[PBEsol on r2SCAN+rVV10 geometries] MFM capacitor at V = 0 (film: Pca21 ZrO₂ (001), both electrodes: W (110)), 8 cation planes thick, bcc W strained to fit the film, abrupt single-domain model, polarization counted from cubic fluorite, with 1/2 O added and 1/2 H added for each outermost cation at its top interface, polarized toward the top interface (remark: not checked against measurements): out-of-plane electric field in the film (negative if it opposes the polarization) = -1.0 MV/cm
[LDA] lanthanum and titanium co-doped monoclinic Hf₀.₅Zr₀.₅O₂ (P21/c) on 12.5% and 6.25% of cation sites respectively, with 3.12% of O sites vacant for charge compensation, stress-free, one quasi-random Hf13Zr13La4Ti2O62 cell (remark: not checked against measurements): mean optical permittivity = 5.20